Simulation summary

GW (G0W0@PBE) predicts that GeSiN2O in P21 (+2.25% biaxial strain in the (100) plane) has a theoretical E_gap of 5.35 eV.

r2SCAN predicts that La2ScAlO6 in P4/mmm (at 6 GPa) has a theoretical E_gap of 3.41 eV.

In experiments on unstrained MnSe (NaCl type, Fm-3m), the band gap is 2.5 eV. PBEsol gives MnSe in R-3m (-0.75% biaxial strain in the (0001) plane) a theoretical E_gap of 0.27 eV.

Experimentally, Al0.25Ga0.75N (alloy) has an optical gap of 4.2 eV (film, nanostructure, 10 K, approximate absorption edge, waveguide layer in GaN quantum dot heterostructure, photoluminescence excitation). GLLB-SC predicts that Ga3AlN4 in No. 8 (uniaxial strain ε = +1.2% along [001]) has a theoretical E_gap of 3.83 eV.